Calculated properties

Compound, Symmetry, System, Functional, E_surf [J/m²]
tellurium(IV) oxide, #122, (101) surface plane, r2SCAN+D4, 0.41